Simulation summary

PET-MAD-S 1.6 (machine-learned potential) predicts that orthorhombic Y6Ru5Ag (Immm, no. 71) has a VRH shear modulus G of 48.60 GPa, an E_Hill of 126.3 GPa, a Poisson's ratio (Voigt–Reuss–Hill average) of 0.299, a longitudinal acoustic velocity (polycrystalline average) of 4.621 km/s, a S-wave velocity of the polycrystalline material of 2.474 km/s and a Debye temperature derived from elastic moduli of 303.1 K.
HSE06 predicts that tetragonal RhPd4Zn5 (P4/mmm, no. 123) has a calculated energy gap of 0.00 eV.
MACE-MPA-0 (machine-learned potential) gives tetragonal Ba4Mg3Ag (110) (P4/mmm, no. 123) (8.9 Å film) a specific surface energy of 0.35 J/m^2.
r²SCAN gives orthorhombic Nb3TaCo4Si4 (Pmm2, no. 25) an average DOS within approximately ±0.4 eV of the Fermi level of 0.666 states/eV per atom, an electron spin polarization in an energy window around EF of -22.72 % and a largest atomic spin magnetic moment of 1.382 μ_B.
HSE06 gives the (100) surface of HfNi7As2 (I4/mmm) (7.4 Å film) an average DOS within approximately ±0.2 eV of the Fermi level of 0.389 states/eV per atom.
PBEsol gives Mg substituting for Zn in BaZn3P3 (Pm-3n) (1 in 12) an energy of substitution of -0.26 eV.
r²SCAN+rVV10 predicts that monoclinic Nb2WMo8 (C2/m, no. 12) has an average DOS within approximately ±0.4 eV of the Fermi level of 0.493 states/eV per atom.
r²SCAN+SOC gives orthorhombic BaRh2In5 (010) (Immm, no. 71) (19.5 Å film) a workfunction of 3.69 eV.